Computed values

Task: estimate the hybrid DFT (HSE06) result for AsGeMo in P3$_{2}$12.
Answer: heat of formation 0.10 eV/atom

Task: estimate the hybrid DFT (HSE06) result for B$_{2}$CaPt$_{6}$ in P6/mmm (remark: doubtful: it includes the strain energy of another functional's geometry).
Answer: heat of formation -0.70 eV/atom

Q: What does vdW-DF3-opt2 give for FeB-type HfSi (remark: doubtful: it includes the strain energy of another functional's geometry)?
A: The heat of formation is -0.80 eV/atom.
As measured, it has a formation enthalpy of -142 kJ/mol, or -0.737 eV/atom (298 K).

Task: estimate the hybrid DFT (HSE06) result for Ba2ZnF6 in P-3m1.
Answer: heat of formation -3.52 eV/atom

Task: estimate the hybrid DFT (HSE06) result for CaInAl in P-62m (remark: doubtful: it includes the strain energy of another functional's geometry).
Answer: heat of formation -0.31 eV/atom

Q: What does DFT (LDA) give for Hg3SSe2 in Cc?
A: The heat of formation is -0.22 eV/atom.

Task: estimate the PET-OMat-S (machine-learned potential) result for MgPPd$_{5}$ in P4/mmm.
Answer: heat of formation -0.60 eV/atom

Task: estimate the vdW-DF-C09 result for SnVS4 in P2/m.
Answer: heat of formation -0.80 eV/atom

Q: What does N12 give for CIn$_{2}$NTi$_{6}$ in Fm-3m?
A: The heat of formation is -0.75 eV/atom.

Q: What does optPBE-vdW give for ordered Hf$_{1.25}$Zr$_{0.75}$S in Cm?
A: The heat of formation is -1.11 eV/atom.

Q: What does PET-OMat-S (machine-learned potential) give for Al$_{2}$Cu$_{2}$Nb$_{2}$NiRh in P-4m2?
A: The heat of formation is -0.34 eV/atom.

Task: estimate the optB88-vdW result for AsBr₂Ca₃I in P4/mmm.
Answer: heat of formation -1.97 eV/atom

Q: What does TM give for F$_{2}$Hg in Fm-3m (remark: doubtful: it includes the strain energy of another functional's geometry)?
A: The heat of formation is -1.56 eV/atom.
As measured, it has a formation enthalpy of -405 kJ/mol, or -1.4 eV/atom (298 K).

Q: What does DFT-PBEsol give for LuZrGe4 in Pm (remark: doubtful: it relaxed to a cell whose proportions differ from the given one's by over 8%)?
A: The heat of formation is -0.68 eV/atom.

Q: What does PET-OMat-S (machine-learned potential) give for BiSbSc$_{2}$Zr$_{2}$ in I4mm?
A: The heat of formation is -0.60 eV/atom.

Q: What does DFT (r2SCAN) give for BrF$_{3}$Na$_{4}$ in Pm-3m?
A: The heat of formation is -2.46 eV/atom.